formula, space group, system, expt., theory, remark, result
PdSe2, "Pa-3, cubic", "vanadium substituting for palladium, 1-in-8 replacement", -, HSE06, -, N(E) within ~0.4 eV of EF 0.476 states/eV per atom
CrPd6Zn, "Pmmm, orthorhombic", "point defect Ni_Pd (next to 2 Cr, 8 Pd and 2 Zn), 1-in-24 replacement", -, HSE06, -, N(E) within ~0.4 eV of EF 0.451 states/eV per atom; degree of spin polarisation around EF -24.11 %; largest local spin magnetic moment μ_spin 3.730 Bohr magnetons
SrCaNiZn, "R3m, rhombohedral", -, -, AM05, -, N(E) within ~0.2 eV of EF 0.603 states/eV per atom
YWO4, C2/c, "(010) surface, 5.5 Å film", -, r²SCAN, -, surface formation energy 0.87 J/m2
vacancy-ordered double perovskite Cs2PtI6, -, "point defect Pt_i^{0}, 36 atoms per supercell", -, LDA, doubtful, total magnetic moment per cell 0.222 Bohr magnetons; largest local spin magnetic moment μ_spin 0.029 Bohr magnetons
Hf6IrSb2, P31m, "neutral Hf vacancy (13-fold site), 27-atom cell, from the pure elements", -, GGA-PBEsol, -, defect formation energy 2.65 eV
FeIr2Pd, "R-3m, rhombohedral", "(11-20) surface plane, 4.0 Å slab", -, r²SCAN, doubtful: it includes the strain energy of another functional's geometry, surface formation energy 2.47 J/m2
A15 V3Sb, -, "point defect Ge_Sb, 1-in-8 replacement", -, PET-OMAD-S (machine-learned potential), -, substitution energy E_sub -0.43 eV
AuAg2, "I4/mmm, tetragonal", "point defect Ag_Au^{0}, in the gold-rich limit, using a cell of 27 atoms", -, r²SCAN+SOC, doubtful: it includes the strain energy of another functional's geometry, defect formation energy 0.17 eV
VMn2Co, "Fm-3m, cubic", "(110) surface plane, 8.0 Å slab", -, MACE-MPA-0 (machine-learned potential), -, surface formation energy 2.26 J/m2
Zr3MoAl2N2, P3m1, -, -, HSE06, -, N(E) within ~0.4 eV of EF 0.338 states/eV per atom
Ag2Cu2Cd2SnGeSe8, "C2, monoclinic", -, -, GGA-PBEsol, -, mean nearest-neighbour (NN) distance of germanium for a coordination number of 4 2.427 Å; mean nearest-neighbour (NN) distance of tin for a coordination number of 4 2.572 Å
Ti5WRu4, "P4/mmm, tetragonal", -, -, PET-OMAD-S (machine-learned potential), -, lowest zone-centre optic mode frequency (negative when imaginary) 59.54 cm⁻¹
Li2RuSnO6, Pnn2, "(100) surface, 7.4 Å film", -, vdW-DF, -, N(E) within ~0.2 eV of EF 0.297 states/eV per atom; degree of spin polarisation around EF -13.20 %
Ta4PtNi, -, "(101)-oriented film, t ≈ 8 Å, outermost Ni atoms replaced with Pd", -, HSE06, -, N(E) within ~0.2 eV of EF 0.635 states/eV per atom
Nb5S2, I4/mmm, "(110) surface, 9.5 Å film", -, GGA-PBEsol, -, calculated energy band gap 0.00 eV
Cu3Sn, -, "(0001) film, about 8 Å thick", -, r²SCAN, -, N(E) within ~0.2 eV of EF 0.268 states/eV per atom
Ir2CoGe4, C2/m, -, -, HSE06, doubtful: it includes the strain energy of another functional's geometry, ΔHf -0.24 eV/atom
Nb8N, "P4_2/mnm, tetragonal", "point defect S_N, 1-in-4 replacement", -, HSE06, -, N(E) within ~0.4 eV of EF 0.645 states/eV per atom
In2S3, Cm, "neutral S vacancy (2-fold site), 35-atom cell", "undoped In2S3 (β, I41/amd): band gap = 2.0 eV", r²SCAN+D4, -, calculated widest gap in the density of states around EF 1.741 eV; calculated E_LUMO − E_HOMO 1.741 eV
YScO4, Cm, "(010) surface, 3.5 Å film", -, r²SCAN, -, surface formation energy 1.25 J/m2
infinite-layer SrCuO2, P4/mmm, "Sc substituting for Sr, 1 in 8", -, r²SCAN+SOC, doubtful, substitution energy E_sub -1.62 eV
TiNb, -, "(110)-oriented film, approximately 10 Å thick", -, HSE12s, -, work function φ 4.91 eV
Zr2S3, "R-3, rhombohedral", "(11-20) surface plane, 6.1 Å slab", -, GGA-PBEsol, -, surface formation energy 0.70 J/m2